First-principles data

According to DD-RSH-CAM, Fe at the Sr position in cubic STO in Pm-3m has a r_min(Fe–O), charge state q = -2 of 2.05 Å and a distance of the Fe atom from the lattice site, charge -2 of 1.03 Å.
According to DFT (r2SCAN), Fe at an interstitial site in indium gallium zinc oxide (ZnInGaO₄) in R3m (remark: the guest may have taken a host atom's site) has a r_min(Fe–O), charge state q = +3 of 1.85 Å.
At the hybrid DFT (HSE06) level, Fe at an interstitial site in tetragonal BTO in P4mm (remark: the perfect host is probably unstable at 0 K; this charge state isn't settled) shows a r_min(Fe–O), charge state q = +4 of 1.78 Å, a r_min(Fe–O), charge state q = +3 of 1.81 Å, a r_min(Fe–O), charge state q = +2 of 1.89 Å and a r_min(Fe–O), charge state q = +1 of 1.93 Å.
According to DD-RSH-CAM, Fe at an interstitial site in rutile stannic oxide (remark: this charge state isn't settled) has a r_min(Fe–O), charge state q = +3 of 1.87 Å and a r_min(Fe–O), charge state q = +2 of 1.91 Å.
According to hybrid DFT (HSE06), interstitial Fe in Cu2O in Pn-3m has a r_min(Fe–O), charge state q = +1 of 1.86 Å.
According to DD-RSH-CAM, Fe at the Mg position in normal spinel magnesium aluminum oxide has a r_min(Fe–O), charge state q = +4 of 1.89 Å, a distance of the Fe atom from the lattice site, charge +4 of 0.02 Å, a r_min(Fe–O), charge state q = +2 of 1.85 Å, a distance of the Fe atom from the lattice site, charge +2 of 0.19 Å, a r_min(Fe–O), charge state q = +1 of 1.88 Å and a distance of the Fe atom from the lattice site, charge +1 of 0.00 Å.
According to hybrid DFT (HSE06), interstitial Fe in alpha-Ga2O3 in R-3c has a r_min(Fe–O), charge state q = +4 of 1.86 Å, a r_min(Fe–O), charge state q = +3 of 1.98 Å, a r_min(Fe–O), charge state q = +2 of 2.05 Å and a r_min(Fe–O), charge state q = +1 of 2.11 Å.
According to DFT (r2SCAN), Fe at the Ge position in alpha-quartz germania in P3₁21 has a r_min(Fe–O), charge state q = -1 of 1.85 Å and a distance of the Fe atom from the lattice site, charge -1 of 0.10 Å.
At the DFT (r2SCAN) level, Fe on W's site in WO3 in P21/c (remark: this charge state isn't settled) shows a r_min(Fe–O), charge state q = -5 of 1.86 Å and a distance of the Fe atom from the lattice site, charge -5 of 0.18 Å.
At the DD-RSH-CAM level, Fe at the Al position in corundum (aluminum oxide) shows a r_min(Fe–O), charge state q = +3 of 1.85 Å, a distance of the Fe atom from the lattice site, charge +3 of 0.16 Å, a r_min(Fe–O), charge state q = +2 of 1.85 Å, a distance of the Fe atom from the lattice site, charge +2 of 0.19 Å, a r_min(Fe–O), charge state q = +1 of 1.86 Å and a distance of the Fe atom from the lattice site, charge +1 of 0.13 Å.
According to hybrid DFT (HSE06), Fe at the Zn position in wurtzite zinc(II) oxide in P6₃mc (remark: this charge state isn't settled) has a r_min(Fe–O), charge state q = +1 of 1.89 Å and a distance of the Fe atom from the lattice site, charge +1 of 0.01 Å.
According to hybrid DFT (HSE06), Fe on Si's site in α-quartz SiO2 in P3221 has a r_min(Fe–O), charge state q = +1 of 1.69 Å, a distance of the Fe atom from the lattice site, charge +1 of 0.06 Å, a r_min(Fe–O), charge state q = 0 of 1.73 Å, a distance of the Fe atom from the lattice site, charge 0 of 0.08 Å, a r_min(Fe–O), charge state q = -1 of 1.83 Å and a distance of the Fe atom from the lattice site, charge -1 of 0.14 Å.
According to hybrid DFT (HSE06), Fe at the Si position in sinoite (disilicon dinitride oxide) has a r_min(Fe–O), charge state q = +1 of 1.74 Å, a distance of the Fe atom from the lattice site, charge +1 of 0.08 Å, a r_min(Fe–O), charge state q = 0 of 1.76 Å, a distance of the Fe atom from the lattice site, charge 0 of 0.11 Å, a r_min(Fe–O), charge state q = -1 of 1.82 Å and a distance of the Fe atom from the lattice site, charge -1 of 0.09 Å.
According to DD-RSH-CAM, Fe at the Hf position in HZO (HfZrO₄) in Cmmm has a r_min(Fe–O), charge state q = +2 of 1.93 Å, a distance of the Fe atom from the lattice site, charge +2 of 0.15 Å, a r_min(Fe–O), charge state q = -1 of 2.07 Å, a distance of the Fe atom from the lattice site, charge -1 of 0.00 Å, a r_min(Fe–O), charge state q = -2 of 2.13 Å and a distance of the Fe atom from the lattice site, charge -2 of 0.00 Å.
At the DFT (r2SCAN) level, Fe at the In position in bixbyite indium(III) oxide (at the 8a Wyckoff position with 6 O nearest neighbours, average distance 2.18 Å) (remark: this charge state isn't settled) shows a r_min(Fe–O), charge state q = +2 of 1.91 Å, a distance of the Fe atom from the lattice site, charge +2 of 0.00 Å, a r_min(Fe–O), charge state q = +1 of 1.89 Å, a distance of the Fe atom from the lattice site, charge +1 of 0.00 Å, a r_min(Fe–O), charge state q = 0 of 2.07 Å and a distance of the Fe atom from the lattice site, charge 0 of 0.00 Å.
According to DFT (r2SCAN), Fe at an interstitial site in macedonite (PTO) (remark: this charge state isn't settled) has a r_min(Fe–O), charge state q = +4 of 1.80 Å, a r_min(Fe–O), charge state q = +3 of 1.81 Å, a r_min(Fe–O), charge state q = +2 of 1.87 Å, a r_min(Fe–O), charge state q = +1 of 1.88 Å and a r_min(Fe–O), charge state q = 0 of 1.94 Å.